DFT results

Within r2SCANh, a Ge substitutional on N (site 6 of 6) in Al3GaIn2N6 (space group P3m1) (1 out of 18) is found to have a calculated max. energy gap near E_F of 0.755 eV, a calculated HOMO-LUMO gap of 0.000 eV, a net μ_spin per cell of 1 μB and a largest atomic spin magnetic moment of 0.213 μB.

O3-CoNaO2 was studied in PBEsol, where its ΔE_f equals -1.35 eV/atom.

A freestanding sheet of S4SnZr (space group P2/m) (layer count 2) was studied in LDA (VWN) (remark: doubtful: the gap is so narrow that the bands may be crossed or inverted), where its calculated lowest direct bandgap equals 0.747 eV.

the 4H-CSi (10-10) surface (slab thickness 10.7 Å, H-passivated) was studied in r²SCAN, where its electron affinity equals 2.24 eV.

A sheet of beta-GaSe (space group P63/mmc) (3 layers) was studied in LDA, where its cleaving energy equals 0.14 J/m^2.

Within PBE, the CoCuSi2 (100) surface (space group Pmn2_1) (film thickness 12.0 Å) is found to have a work function φ of 4.70 eV.

Within LDA, spinel MgIn2O4 (space group Fd-3m) is found to have a directionally averaged hole effective mass (harmonic mean) of 1.520 m_0, a Voigt–Reuss–Hill shear modulus of 62.51 GPa, an aggregate Young's modulus Y (VRH) of 164.9 GPa, a C11 of 215.6 GPa, a C12 of 120.4 GPa and a C44 of 74.98 GPa.

Within PBE, the (11-20) surface of AlGaN2 (space group P3m1) (7.9 Å film) is found to have a calculated lowest direct bandgap of 2.219 eV.

Within r²SCAN, O substituting for C in Si3C (space group P-1) (1 in 8) is found to have a density of states N(E) averaged over approximately E_F ± 0.4 eV of 0.073 states/eV per atom.

Within PBE+D3(BJ), the C3GeSn4 (11-20) surface (space group R3m) (film thickness 9.4 Å) (remark: doubtful) is found to have a work function φ of 4.53 eV.

Within HSE06@PBE, α-quartz GeO2 is found to have a calculated band gap E_g of 5.29 eV. When it is measured, the band gap is 6.6 eV (hexagonal, quartz type).

Neutral As on the Nb site (site 2 of 3) in ordered NbAs0.25P0.75 (space group C2) (periodic cell with 32 atoms) was studied in AM05, where its density of states N(E) averaged over approximately E_F ± 0.4 eV equals 0.374 states/eV per atom.

Within LDA+U, a Co substitutional on Li in InLiO (space group P4/mmm) (25% Co-doped) is found to have a net μ_spin per cell of 1.312 μB and a largest atomic spin magnetic moment of 1.306 μB.

A sheet of In2SbI (space group P63mc) (3 layers) was studied in PBE+D3(BJ) (remark: doubtful), where its electron affinity equals 3.91 eV.

the AsPtSr (11-20) surface (space group P6_3/mmc) (film thickness 8.4 Å) was studied in RPBE (remark: doubtful: it includes the strain energy of another functional's geometry), where its E_surf equals 0.79 J/m^2.

Al3InP2AsSb (space group Pmm2) was studied in PBE, where its calculated density equals 3.771 g/cm^3, its ⟨d_NN⟩ equals 2.475 Å, its a equals 4.125 Å, its length of lattice vector b equals 8.277 Å, its lattice parameter c equals 5.860 Å and its In–neighbour distance averaged over the 4 closest atoms equals 2.626 Å.

Neutral Sn on the Si site (site 3 of 5) in C4Ge2Si5Sn (space group P3m1) (36-atom supercell, elemental reference states) was studied in SevenNet-0 (machine-learned potential), where its formation enthalpy equals 1.12 eV.

Pt3Si2 (space group Cmcm) was studied in PW91, where its calculated band gap E_g equals 0.00 eV.

Within PBE, Cs5Sb3Sr2 (space group I4/mmm) (remark: doubtful: the gap is so narrow that the bands may be inverted) is found to have a m_e* of 0.19 m_0.

Within PBE, a neutral B interstitial in tetragonal FeSi2 (periodic cell with 24 atoms) is found to have a largest displacement magnitude among host-lattice atoms of 0.194 Å.

Within PBE, a Ta substitutional on Nb (site 2 of 2) in MoN2Nb (space group P3m1) (1 out of 8) is found to have a density of states N(E) averaged over approximately E_F ± 0.4 eV of 0.330 states/eV per atom.

Within HSE06@PBE, the (11-20) surface of MgZnSSe (space group P3m1) (8.1 Å film) is found to have an electron affinity of 3.32 eV.

Within CHGNet 0.3.0 (machine-learned potential), ordered Mg0.75Cd0.25O (space group Pm-3m) is found to have a volume per atom of 11.0 Å³/atom.

Within PBEsol, the CaGeHNi (100) surface (space group P4/nmm) (film thickness 5.9 Å) is found to have an E_surf of 1.11 J/m^2.